Computed values

When interstitial O in a heterostructure of amorphous HfO2 between TiN(001) electrodes (9.0 Å from the electrode's outer plane at interface 1, in the amorphous HfO2, 8.6×10¹³ per cm²) is calculated with HSE06 (remark: one site in one model; includes a wider rearrangement of the stack; a lone defect's would differ; only one void was searched; not checked against measurements), the formation energy at the metal gate Fermi level, chemical potential from O2 molecules is -3.51 eV.